Calculated properties

Mg3As2 in Ia-3, Li on Mg's site, in the growth that favours it most
functional: r²SCAN with HSE06 band edges
remark: further charges may be stable
formation energy E_f of the defect with charge +1 for a Fermi level at the top of the valence band: 1.77 eV
formation energy E_f of the defect with charge 0 for a Fermi level at the top of the valence band: 1.32 eV
formation energy E_f of the defect with charge -1 for a Fermi level at the top of the valence band: 1.54 eV

Ag₂La₂O₂TeSe in P4mm, tetragonal, substitutional N on the O site
functional: r²SCAN with HSE06 band edges
(0/1−) acceptor level above the valence band: 0.03 eV
(0/1−) acceptor level below the conduction band: 2.02 eV